DFT results

formula, space group, system, functional, remark, result
Ta2TiZrN4, "Pmm2, No. 25", "neutral antisite Ta on the Ti sublattice (TaTi), cell size N_atoms = 32", r2SCAN+SOC, -, density of states within about 0.4 eV of the Fermi energy 0.339 states/eV per atom
LaKSSe(11-20) surface, "R3m, No. 160", 4.3 Å thick film, hybrid DFT (HSE06), -, computed E_gap 3.67 eV
VWO4(100) surface, "Pmn21, No. 31", 7.0 Å thick film, DFT (r2SCAN), -, work function 4.17 eV
Cd3Se2Te(010) surface, "Imm2, No. 44", 6.6 Å thick film, hybrid DFT (HSE06), -, nearest-neighbor distance averaged over all atoms 2.639 angstrom; separation of the film's two opposite outermost atomic planes 4.743 angstrom; closest atom–atom distance 2.597 angstrom
Nb3Al2C, P4132, "Co substituting for Nb, 1 in 12", r2SCAN+rVV10, -, substitution energy E_sub 2.07 eV
Sn3ZrS8, "P3m1, No. 156", "Pb substitutional on Sn (PbSn) (site 3 of 3), 11.1% Pb substitution", HSE06+D3, -, lattice parameter a 3.663 angstrom; c-axis length 24.36 angstrom; mean dopant–neighbour distance over the 6 closest atoms 2.635 angstrom; volume change per atom 0.503 %
CrLaOSe2(010) surface, "C2/m, No. 12", 3.9 Å thick film, DFT (r2SCAN), -, density of states within about 0.2 eV of the Fermi energy 0.191 states/eV per atom; spin polarization near EF 100 %
Mo2ZrN3, "P63/mcm, No. 193", "B substitutional on N (BN), 16.7% B substitution", PBEsol+DMFT, -, maximum PM-phase persistent d-shell moment 0.093 μ_B; instantaneous d-shell moment (maximum over sites) 1.704 μ_B
TaHfScO6(100) surface, "P42nm, No. 102", 7.2 Å thick film, DFT (LDA), doubtful: it includes the strain energy of another functional's geometry, specific surface energy 1.56 J m⁻²
GaZnTa4C2, "P-6m2, No. 187", "Ge substitutional on Ga (GeGa), 1 of 4 replaced", DFT (LDA), -, density of states within about 0.4 eV of the Fermi energy 0.387 states/eV per atom
Zn2LiCu2Au4, "C2/m, No. 12", -, DFT-PBEsol, -, compression modulus 134 GPa
TaSn2, I4/mcm, -, SOGGA, -, computed E_gap 0.00 eV
Ge4Si5C3, "P3m1, No. 156", "neutral antisite Ge on the C sublattice (GeC) (site 2 of 3), cell size N_atoms = 36", HSE12s, -, density of states within about 0.4 eV of the Fermi energy 0.114 states/eV per atom
antifluorite potassium polonide(111) surface, -, 4.8 Å thick film, r2SCAN+D4, -, electron affinity 1.38 eV
AgPdV2S4, "P-3m1, No. 164", -, DFT-PBEsol, -, compression modulus 117 GPa
HfGa2-type Al2Ti, -, "Mg substitutional on Al (MgAl) (next to 8 Al and 4 Ti), 1 of 16 replaced", r2SCAN+SOC, doubtful: it includes the strain energy of another functional's geometry, substitution energy E_sub 0.93 eV
Ir5RhAl6, Cmmm, "(010) surface, 12.7 Å film", SevenNet-0 (machine-learned potential), -, specific surface energy 1.73 J m⁻²
Nb3Ta3AsP5, "Cm, No. 8", "neutral vacancy on the Ta sublattice (VTa) (site 1 of 3), vs. pure elements, 36 atoms/cell", hybrid DFT (HSE06), doubtful: it includes the strain energy of another functional's geometry, E_f 4.76 eV
Mg2GeO4, I41/amd, "Ni substituting for Mg, 1 in 8", DFT-PBEsol, -, substitution energy E_sub 4.36 eV
CuRhZrSi2, "I-4m2, No. 119", "Au substitutional on Cu (AuCu), 1 of 5 replaced", DFT (r2SCAN), -, density of states within about 0.4 eV of the Fermi energy 0.450 states/eV per atom
tetragonal STO, -, "Se substitutional on Ti (SeTi), 1 of 8 replaced", DFT (r2SCAN), -, lattice parameter a 5.529 angstrom; c-axis length 7.867 angstrom; mean dopant–neighbour distance over the 6 closest atoms 2.006 angstrom; volume change per atom 0.925 %
GaIrY(001) surface, "Pnma, No. 62", 3.8 Å thick film, SCAN+rVV10, doubtful: it includes the strain energy of another functional's geometry, specific surface energy 1.53 J m⁻²
TaSr2NO3, "Cmcm, No. 63", -, DFT (LDA), doubtful, directionally averaged hole effective mass (harmonic mean) 0.395 m₀
InZnHf4C2(11-20) surface, "P-6m2, No. 187", 4.9 Å thick film, DFT (r2SCAN), -, work function 3.51 eV
AlGa7P2As6, "R3m, No. 160", -, DFT-PBEsol, -, computed widest band gap in the vicinity of the Fermi level 0.766 eV; computed occupied-unoccupied gap 0.766 eV
Al5CoSc3, "Amm2, No. 38", "neutral Co self-interstitial (Co_i), vs. pure elements, 36 atoms/cell", DFT (LDA), doubtful: it includes the strain energy of another functional's geometry, E_f 0.22 eV
ZnAg2SiS2Te2, "Fmm2, No. 42", -, hybrid DFT (HSE06), -, ρ 5.131 g/cm3; nearest-neighbor distance averaged over all atoms 2.386 angstrom; lattice parameter a 7.871 angstrom; b-axis length 8.365 angstrom; c-axis length 12.36 angstrom; average distance d_avg from Ag to the 4 nearest atoms 2.676 angstrom
TiNiLa2O6(11-20) surface, "R-3, No. 148", 8.3 Å thick film, DFT-PBEsol, not the ground state, magnetic moment per atom 0.20 μB/atom
Mg3PtAu2, P4/mmm, "(110) surface, 6.7 Å film", r2SCAN+SOC, -, density of states within about 0.2 eV of the Fermi energy 0.314 states/eV per atom
Ag2ScSb, "P4/mmm, No. 123", "neutral antisite Ag on the Sc sublattice (AgSc), vs. pure elements, 32 atoms/cell", hybrid DFT (HSE06), doubtful: it includes the strain energy of another functional's geometry, E_f 2.63 eV
In2Pt4HfSc, "P-6m2, No. 187", "neutral vacancy on the Hf sublattice (VHf), vs. pure elements, 32 atoms/cell", r2SCAN+SOC, doubtful: it includes the strain energy of another functional's geometry, E_f 4.00 eV
In7Cu3, "Im-3m, No. 229", "neutral antisite Cu on the In sublattice (CuIn) (4-fold site), in the copper-rich limit, using a cell of 40 atoms", r2SCAN+D3(BJ)-ATM, -, E_f 0.58 eV